{"compound": "4H-SiC(0001) with each top-layer Si atom saturated by one H", "system": "recoil ejection of SiH from the surface, kick 25° from the outward normal at a random open azimuth to the group SiH as a whole, which has 3 Si-C bonds to the surface and whose Si lies 1.49 Å below the highest atom, 0.98 nm² cell at 0 K", "method": "r²SCAN molecular dynamics", "remark": "not checked against measurements", "estimated residual outward kinetic energy of SiH after escape, for a recoil energy of 14.91 eV [eV]": 0.75, "estimated residual outward kinetic energy of SiH after escape, for a recoil energy of 16.19 eV [eV]": 1.91}